We ran r²SCAN on a disordered solid solution of Cr$_{0.5}$Ti$_{0.5}$Rh$_3$ (space group No. 221) and found that its average first-neighbour Ti–Rh interatomic distance is 2.70 Å and its average first-neighbour Cr–Rh interatomic distance is 2.68 Å. When a disordered solid solution of MoSSe (space group No. 160) is calculated with r2SCAN+rVV10, the average first-neighbour Mo–S interatomic distance is 2.41 Å and the average first-neighbour Mo–Se interatomic distance is 2.53 Å. When a disordered solid solution of Ta$_2$B$_{0.75}$Co$_{0.25}$ (space group No. 140) is calculated with r²SCAN, the average first-neighbour Ta–B interatomic distance is 2.50 Å, the average first-neighbour Ta–Co interatomic distance is 2.56 Å, the ⟨d$_{NN}$(B–B)⟩ is 2.55 Å, the average first-neighbour B–Co interatomic distance is 2.29 Å and the ⟨d$_{NN}$(Co–Co)⟩ is 2.40 Å. We ran r2SCAN+U on a disordered solid solution of Sr$_2$V$_{0.467}$Ir$_{0.533}$O$_4$ (space group No. 139) (remark: One of its two starts of the spins gave no result, and may have been far lower, so its energies are only upper limits) and found that its average first-neighbour V–O interatomic distance is 1.92 Å and its average first-neighbour Ir–O interatomic distance is 2.00 Å. When a random alloy of Sr0.75Ca0.25Ta2O6 (space group Pnma) is calculated with r²SCAN, the average first-neighbour Sr–O interatomic distance is 2.59 Å and the average first-neighbour Ca–O interatomic distance is 2.52 Å. When a disordered solid solution of AgAlSSe (space group No. 122) is calculated with r²SCAN, the average first-neighbour Ag–S interatomic distance is 2.57 Å, the average first-neighbour Ag–Se interatomic distance is 2.67 Å, the average first-neighbour Al–S interatomic distance is 2.27 Å and the average first-neighbour Al–Se interatomic distance is 2.39 Å. When a disordered solid solution of AgRh$_{0.767}$Ga$_{0.233}$O$_2$ (space group No. 166) is calculated with r²SCAN, the average first-neighbour Ga–O interatomic distance is 2.00 Å and the average first-neighbour Rh–O interatomic distance is 2.04 Å. When a random alloy of Cd0.25Zn0.75GeAs2 (space group I-42d) is calculated with r2SCAN+rVV10, the average first-neighbour Cd–As interatomic distance is 2.60 Å and the average first-neighbour Zn–As interatomic distance is 2.45 Å. We ran r²SCAN on a random alloy of Ga1.917Co0.083O3 (space group C2/m) and found that its average first-neighbour Ga–O interatomic distance is 1.93 Å and its average first-neighbour Co–O interatomic distance is 1.94 Å. We ran r²SCAN on a random alloy of La2Sn1.5Zr0.5O7 (space group Fd-3m) and found that its average first-neighbour Sn–O interatomic distance is 2.08 Å and its average first-neighbour Zr–O interatomic distance is 2.11 Å. We ran r²SCAN on a disordered solid solution of As$_{0.125}$Ga$_{1.875}$O$_3$ (space group No. 12) and found that its average first-neighbour Ga–O interatomic distance is 1.94 Å and its average first-neighbour As–O interatomic distance is 2.05 Å. When a disordered solid solution of Zr$_{0.5}$Hf$_{0.5}$S$_3$ (space group No. 11) is calculated with r2SCAN+rVV10, the average first-neighbour Hf–S interatomic distance is 2.62 Å and the average first-neighbour Zr–S interatomic distance is 2.64 Å.